Simulation summary

r2SCAN+rVV10//rev-vdW-DF2 predicts that the reaction SiHF₂* → SiHF* + F* on Si-terminated ZrSi₂(021) (axes c < a < b) (remark: not checked against measurements) has a reaction energy for separately adsorbed reactants and products of -0.05 eV. r2SCAN+rVV10//rev-vdW-DF2 predicts that the elementary step NH₃* → NH₂* + H* on O-covered Rh(111) with 11.9 preadsorbed O atoms per nm² (1.01 nm² cell) (remark: not checked against measurements; the slab's lower magnetic state isn't used) has a reaction energy for separately adsorbed reactants and products of 1.48 eV. RPBE//rev-vdW-DF2 gives the NiCl₂* → NiCl* + Cl* step on Ni-terminated δ-Ni₂Si(100), indexed with b < a < c, at an I precoverage of 5.7 nm⁻² (1.05 nm² cell) (remark: this method puts whole depositions too far uphill; it may split as it lands) a reaction energy for separately adsorbed reactants and products of -0.06 eV. r2SCAN+rVV10 predicts that the reaction Cl* + H* → HCl(g) (recombinative desorption) at neighbouring atoms of two dimers in one row (Ge-Cl and Si-H) on otherwise H-covered Ge(001)-2×1 (2.56 nm² cell) (remark: not checked against measurements) has a ΔE_rxn (separated products) of 2.70 eV. rev-vdW-DF2 gives Al(N(CH₃)₂)2(ads) + CuI(ads) → Al(N(CH₃)₂)2I(ads) + Cu(ads) on θ-CuAl₂(101) with mixed Al/Cu termination (remark: this method puts whole depositions too far uphill) a reaction energy for separately adsorbed reactants and products of -0.32 eV. optB88-vdW//rev-vdW-DF2 predicts that the reaction SiN(CH3)2* → N(CH3)2* + Si* on Ru/Si-terminated CsCl-type RuSi(110) precovered with 6.2 C per nm² (0.97 nm² cell) (remark: not checked against measurements; the surface itself rearranges; the layer rearranges into a higher form than its reference, and a lower one may exist; an adsorbed state may be short-lived; may include a further rebuilding of the surface) has a reaction energy for separately adsorbed reactants and products of -0.84 eV. rev-vdW-DF2//r2SCAN+rVV10 predicts that the reaction AsHC(CH3)3* → AsH* + H* + CH2C(CH3)2(g) (β-hydride elimination; the group's β H atom goes to a surface P atom that is bonded to its site) at two bonded surface atoms (Ga-AsHC(CH3)3 and P-H) on otherwise uncovered (110) surface of GaP (1.25 nm² cell) (remark: not checked against measurements) has a ΔE_rxn (separated products) of 2.12 eV, a reaction energy to the adsorbed products, before desorption of 1.64 eV and an energy cost of desorbing the gaseous product from the surface of 0.48 eV. optB88-vdW//rev-vdW-DF2 gives the surface dissociation step CH₃CHNCH₃* + * → CH₃CNCH₃* + H* on Co/Si-terminated CoSi₂(110) (remark: not checked against measurements) a reaction energy for separately adsorbed reactants and products of -0.08 eV.